With transition-state theory on rev-vdW-DF2//r2SCAN+rVV10, we obtain for the reaction Ru(tmm)(CO)3 → C7H5O3Ru* + H* (by C-H scission; Ru(tmm)(CO)3 = tricarbonyl(trimethylenemethane)ruthenium) at a full inhibitor layer of butanethiol (bound by BuSH → C4H9S* + ½ H2; 5.4 per nm²), less one molecule per cell, on clean platinum (111) surface (surface cell area 1.67 nm², p = 10 Pa) (remark: not checked against measurements; an unconfirmed saddle; with estimated vibrations) an activation energy of the reaction from the adsorbed state, from the local Arrhenius slope at 250 °C of 1.33 eV, a base-10 logarithm of the unimolecular rate constant from the adsorbed state in s⁻¹ at 250 °C of -1.1, a log10(k_−1/s⁻¹) for the reverse step at 250 °C of 9.2 and a log10 of the fraction of impinging molecules that react at 250 °C of -14.8.
Calculations on the reaction RuCp2 → C10H9Ru* + H* (by C-H scission, on the surface's metal atoms; RuCp2 = bis(cyclopentadienyl)ruthenium) at a full inhibitor layer of bis(dimethylamino)dimethylsilane (bound by SiMe2(NMe2)2 → SiC4H12N* + C2H6N*; 1.1 per nm²), less one molecule per cell, on bare TiN(100) (1.78 nm² cell, gas at 10 Pa) with transition-state theory on rev-vdW-DF2//r2SCAN+rVV10 (remark: not checked against measurements; an unconfirmed saddle; with estimated vibrations) yield an activation energy of the reaction from the adsorbed state, from the local Arrhenius slope at 250 °C of 0.84 eV, a base-10 logarithm of the unimolecular rate constant from the adsorbed state in s⁻¹ at 250 °C of 4.7 and a log10 of the fraction of impinging molecules that react at 250 °C of -6.0.
Calculations on the reaction O-H* + MoCl5 → O-MoCl4* + HCl at a full inhibitor layer of trichloro(propyl)silane (bound by Si(nPr)Cl3 + H* → SiC3H7Cl2* + HCl; 2.7 per nm²), less one molecule per cell, on amorphous Al2O3 film surface with an areal OH density of 7.2/nm² (surface cell area 1.11 nm², p = 10 Pa) with transition-state theory on rev-vdW-DF2//r2SCAN+rVV10 (remark: not checked against measurements; one patch of a glass that a learned potential made; the slab has a lower form; with estimated vibrations) yield an activation energy of the reaction from the adsorbed state, from the local Arrhenius slope at 400 °C of 1.06 eV, a base-10 logarithm of the unimolecular rate constant from the adsorbed state in s⁻¹ at 400 °C of 5.3, a log10(k_−1/s⁻¹) for the reverse step at 400 °C of 9.7 and a log10 of the fraction of impinging molecules that react at 400 °C of -4.5.
Calculations on the reaction O-H* + HfI4 → O-HfI3* + HI at a full inhibitor layer of acetylacetone (enol) (bound by Hacac + OH* → C5H7O2* + H2O; 3.3 per nm²) on amorphous HfO2 film surface with an areal OH density of 6.7/nm² (surface cell area 1.19 nm², p = 10 Pa) with transition-state theory on rev-vdW-DF2//r2SCAN+rVV10 (remark: not checked against measurements; a surface atom is drawn up, over an unknown barrier; an unconfirmed saddle; one patch of a glass that a learned potential made; with estimated vibrations) yield an activation energy of the reaction from the adsorbed state, from the local Arrhenius slope at 250 °C of 1.05 eV, a base-10 logarithm of the unimolecular rate constant from the adsorbed state in s⁻¹ at 250 °C of 2.3, a log10(k_−1/s⁻¹) for the reverse step at 250 °C of 6.6 and a log10 of the fraction of impinging molecules that react at 250 °C of -11.8.